First-principles data

We ran RPBE on ordered AlAs₀.₇₅P₀.₂₅ (P-43m, No. 215) (remark: doubtful: it includes the strain energy of another functional's geometry) and found that its energy relative to the composition-weighted average of AlP and AlAs in their F-43m forms is 6.632 meV per atom.
When Al2AsP (P-4m2) is calculated with HSE (remark: doubtful: it includes the strain energy of another functional's geometry), the energy relative to the composition-weighted average of AlP and AlAs in their F-43m forms is 7.384 meV per atom.